Within PBEsol, rhombohedral In4BN4Sb (R3m, #160) (pressure: 3 GPa) (remark: doubtful) is found to have a near-Fermi-level density of states (DOS, window half-width ≈ 0.2 eV) of 0.130 states/eV per atom.
Zr3N4 (Fd-3m) was studied in PET-OMat-S (machine-learned potential), where its formation energy equals -1.60 eV atom⁻¹.
Within HSE12s, cubic Ti7AlN2 (Fm-3m, #225) is found to have a calculated band-gap energy of 0.00 eV.
Within PET-OMAD-S (machine-learned potential), Ga2Al3N5 (I4/mmm) (at 8 GPa) is found to have a volume per atom of 8.5 Å³/atom.
Within LDA, trigonal ordered PtS0.75Se1.25 (P3m1, #156) (+3% (0001) biaxial strain, out-of-plane dimension fixed) is found to have a near-Fermi-level density of states (DOS, window half-width ≈ 0.4 eV) of 0.226 states/eV per atom.
tetragonal Sr2ZnSe2F2 (P-4m2, #115) was studied in HSE06, where its calculated band-gap energy equals 3.10 eV.
Within PBEsol, monoclinic BeZnCdS2Se (P2_1, #4) is found to have a volume per atom of 19.7 Å³/atom.
cubic MgRh2 (Fd-3m, #227) was studied in PET-OMat-S (machine-learned potential), where its bulk modulus K equals 156 GPa.